{"compound": "CsSrH3", "space_group": "Pm-3m", "method": "r2SCAN meta-GGA", "calculated density [g/cm³]": 3.23, "signed distance to the hull of all other phases (positive above) [meV per atom]": 23, "atomization energy per atom [eV atom⁻¹]": 2.38}
{"compound": "SrTe", "space_group": "P63/mmc", "method": "r2SCAN meta-GGA", "calculated density [g/cm³]": 4.68, "signed distance to the hull of all other phases (positive above) [meV per atom]": 63, "atomization energy per atom [eV atom⁻¹]": 4.01, "experiment": "SrTe (Fm-3m): cohesive energy 660 kJ/mol (heats of formation); SrTe (rock-salt, Fm-3m): density 4.83 g/cm³"}
{"compound": "Cu₂HgSnTe₄", "space_group": "I-4", "method": "r2SCAN+rVV10", "calculated density [g/cm³]": 6.69, "signed distance to the hull of all other phases (positive above) [meV per atom]": 5, "atomization energy per atom [eV atom⁻¹]": 2.97, "total density of states (TDOS) at E_F [per eV per atom]": 0.04, "experiment": "Cu2HgSnTe4 (tetragonal, I-42m): density 6.81 g/cm³ (calculated from lattice parameters, X-ray diffraction)"}
{"compound": "cubic yttrium oxide", "space_group": "Ia-3", "method": "r2SCAN meta-GGA", "calculated density [g/cm³]": 5.02, "signed distance to the hull of all other phases (positive above) [meV per atom]": -550, "atomization energy per atom [eV atom⁻¹]": 7.22, "experiment": "density 5.033 g/cm³ (cubic), cohesive energy 7.257 eV per atom (heats of formation)"}